First-principles data

| Compound | Symmetry | Case | Method | Remark | Result |
|---|---|---|---|---|---|
| a shorted capacitor of wurtzite Al0.67Sc0.33N (0001) between Ti-ended TiN(111) electrodes | - | 8 cation planes thick, ordered alloy with zigzag chains of the rarer cation, rock-salt TiN strained to fit the film, abrupt single-domain model, with W in place of the metal of the electrode's first plane at its top interface, polarized toward the top interface, at the interface that the polarization points away from | r2SCAN+rVV10 | not checked against measurements; the electrode is strained by up to 5.6%; an electrode reconstructed | N_contacts/A for N(film)–Ti(electrode) 25.3 per nm²; shortest N(film)–Ti(electrode) distance 2.23 Å; mean interfacial bond length between film N and electrode Ti 2.29 Å; N_contacts/A for Al(film)–Ti(electrode) 14.5 per nm²; shortest Al(film)–Ti(electrode) distance 2.61 Å; mean interfacial bond length between film Al and electrode Ti 2.86 Å |
| amorphous In-Ga-Zn oxide (In:Ga:Zn = 1:3:6) | - | O atom (bonded to 4 Zn; 2.89 Å from the defect) at an O vacancy holding one H (charge +1; as H on metal; the missing O was bonded to 1 In, 1 Ga and 2 Zn; nearest metals Zn at 1.9 Å, Zn at 2.0 Å, Ga at 2.4 Å, In at 2.4 Å and Zn at 2.9 Å) | DFT (r2SCAN) | such values missed their lab check; a learned potential made the glass | ¹⁷O NMR quadrupolar coupling parameter C_Q 1.80 MHz; quadrupolar asymmetry 0.25 |
| H atom adsorbed on Ru(10-15) at an O precoverage of 3.0 nm⁻² | - | periodic surface cell of 1.35 square nanometres | rev-vdW-DF2 | this method missed its lab check on clean surfaces | ΔE_f (vs. H2(g)) -0.57 eV; coverage-induced change in adsorption energy from the clean surface (positive if weaker) 0.07 eV |
| a-InGaZnO (In:Ga:Zn = 3:2:1) | - | O atom (bonded to 2 In and 1 Ga; 2.75 Å from the defect) at an O vacancy holding two H (charge 0; as two H on metals; the missing O was bonded to 3 In and 1 Ga; nearest metals In at 2.1 Å, Ga at 2.2 Å, In at 2.4 Å, In at 2.4 Å and Ga at 3.7 Å) | HSE06 on r2SCAN geometries | such values missed their lab check; a learned potential made the glass | ¹⁷O NMR quadrupolar coupling parameter C_Q 5.34 MHz |
| Ti2AlC | #194 | Cr_{Al} defect | RPBE on r2SCAN geometries | not checked against measurements | dissolution energy of Cr with elemental bulk Cr and Al as reference states 2.03 eV |
| β-Si3N4 | P63/m | O on N's site next to a vacancy of N, on the N site with 3 Si neighbours at a mean 1.73 Å and the N site with 3 Si neighbours at a mean 1.74 Å, net spin 0 μB at charge +2 and 1 μB at charge +1, in a metastable form at charge +2 | DFT (r2SCAN) | one charge is never the lowest (negative U); the pair isn't bound at some charges; this method missed its lab check | transition level ε(2+/+) measured from the VBM 1.11 eV; transition level ε(2+/+) measured down from the CBM 3.88 eV |
| amorphous ternary oxide containing indium and zinc in a mole ratio of 1 to 1 | - | O atom (bonded to 2 In and 2 Zn; 3.93 Å from the defect) at an O vacancy with one H 2.0 Å away (charge -1; as H on metal; the missing O was bonded to 3 In and 1 Zn; the metals nearest to the vacant site are Zn at 1.5 Å, In at 2.0 Å, In at 2.3 Å, In at 2.8 Å and In at 3.0 Å) | HSE06 on r2SCAN geometries | such values missed their lab check; a learned potential made the glass; it may ionize in a larger cell; metals trap two of the electrons, and in HSE06 such forms are almost never as stable as charge +1 | ¹⁷O NMR quadrupolar coupling parameter C_Q 2.85 MHz |
| monoclinic ZrO2 | #14 | Tc_{Zr} defect, charge +2, spin 1/2, about C1 symmetry, nucleus: O with 1 Tc at 1.98 Å and 2 Zr at 2.12 to 2.13 Å, 1.98 Å from the atom with the most spin | hybrid DFT (HSE06) | - | ¹⁷O Fermi contact term -0.23 MHz; ¹⁷O anisotropic hfi parameter (A∥ − a)/2 -4.58 MHz; quadrupolar coupling constant χ of oxygen-17 -5.19 MHz; η_EFG 0.30; spin-up minus spin-down electron count in the atom's Voronoi cell 0.011 electrons; atomic p spin population ρ_p (PAW sphere) 0.001 electrons |
| Hf(CpH)(NH2)Cp adsorbed on Hf/N-terminated HfN(100) | - | - | RPBE//rev-vdW-DF2 | the same calculation in rev-vdW-DF2 missed its lab check | formation energy w.r.t. Hf(s) + CH4(g) + NH3(g) + H2(g) 10.84 eV |
| the aqueous conversion of [Ge(C3H2O4)2(OH)(H2O)]⁻ (octahedral, singlet, ligand bound by 4 carboxyl O) to [Ge(C3H2O4)(C3H3O4)(OH)2]⁻ (trigonal bipyramidal, singlet, ligand bound by 3 carboxyl O, protonated at carboxyl O) | - | balanced by liquid water; ligand, in any protonation state: malonate | PBE0-D3(BJ)/SMD//B3LYP-D4 with no outer waters | not checked against measurements | standard Gibbs free energy change at 25 °C -2.4 kJ mol⁻¹ |
| 4H-SiC | #186 | Sc_{Si}–C_{i} complex, 4H polytype, charge 0, spin 1/2, on the quasi-cubic site of Si, about Cs symmetry, nucleus: C with 3 Si at 1.81 to 1.83 Å and 1 Sc at 2.11 Å, 3.03 Å from the atom with the most spin | hybrid DFT (HSE06) | - | ¹³C hyperfine A-tensor eigenvalue closest to zero 2.15 MHz; principal ¹³C hyperfine coupling constant of intermediate magnitude 2.35 MHz; principal ¹³C hyperfine coupling constant of largest magnitude 13.4 MHz; core polarisation term of the ¹³C isotropic HFCC -3.25 MHz |
| beta-Ga2O3 | C2/m | Mo on Ga's site, charge 0, spin 3/2, on the Ga site with 6 O at a mean 2.00 Å, about Cs symmetry, nucleus: Ga with 6 O at 1.93 to 2.08 Å, 3.09 Å from the atom with the most spin, mean of 2 alike | DD-PBE0 on HSE06 geometries | the isotropic part lacks core polarization | gallium-69 contact hyperfine constant 47.2 MHz; dipolar hyperfine coupling T(⁶⁹Ga) (A∥ = A_iso + 2T) 0.85 MHz |
| zinc-blende GaP | - | Ir_{Ga} defect, total magnetization (μB): 3 for q = -1, 2 for q = -2 | hybrid DFT (HSE06) | the spin is unsure | mass-weighted displacement ΔQ between charge states -1 and -2 2.74 amu^½ Å; max. atomic displacement, -1/-2 0.14 Å |
| Ruddlesden-Popper-type Sr5Ti4O13 with tin substituting for 2 of the titanium atoms in 2 formula units | - | lowest arrangement found, stress-free, space group Cc, the ideal Ruddlesden-Popper cell's axes a ≤ b, single domain at 0 K and fixed strain | DFT (LDA) | the same calculation in r2SCAN+rVV10 missed its lab check; functionals disagree over twofold along one direction; functionals disagree on whether it's polar; the cell is polar, so this may be a frozen ferroelectric's response | average static dielectric constant 108; ε_a(0) 149; static permittivity in the b direction 149; zero-frequency relative permittivity for E ∥ c 26.2 |
| α-cristobalite SiO2(101) with 4.9 single silanols per nm² | - | Cl atom (in C2H6ClO3Si; bonded to Si) of the adsorbed product of the step O-SiMe2Cl* + O3 → O-SiMeCl(OOOMe)* (earlier: SiMe2Cl2 binds at O-H and loses Cl as HCl), coverage 0.61 per nm² | HSE06 ΔSCF on r2SCAN+rVV10 geometries | not checked against measurements; the product may have lower forms | core-level Cl 2p3/2 binding-energy shift (relative to Cl bonded to Si in gaseous SiMe2Cl2) -0.22 eV |
| Si(001)–HfO2 interface | - | O atom (bonded to 3 Hf at 1.98 to 2.27 Å; 3.7 Å from the defect's centre; 2.1 Å into the amorphous HfO2 from the interface) at an O vacancy (charge +2; 2.7 Å into the amorphous HfO2 from the interface) in a stack | r2SCAN ΔSCF on HSE06 geometries | atoms' shifts narrowly missed their lab check; one small model of the interface; includes a wider rearrangement of the stack; atoms move off their sites | O 1s CLS vs. the same atom with the defect absent 0.60 eV |